First-principles data

C10H17Cl4N3V (space group P-1) by r²SCAN+rVV10 => formation energy -0.3 eV/atom
Hf4ZnGaC2 (space group P-6m2) by r²SCAN => formation energy -0.7 eV/atom
K2SrFeO4 (space group I-4) by r²SCAN+U => formation energy -1.9 eV/atom
Sc6Co5Al7 (space group P63/mcm) by r²SCAN => formation energy -0.5 eV/atom
TiTa2V2B6 (space group Cmmm) by r²SCAN => formation energy -0.9 eV/atom
SrMnO2Br (space group Cmcm) by r²SCAN+U => formation energy -2.5 eV/atom
C32H28N4NiO8 (space group P-1) by r²SCAN+rVV10 => formation energy -0.3 eV/atom
Cs2WBr2F4 (space group I4/mmm) by r²SCAN+U+rVV10 => formation energy -2.5 eV/atom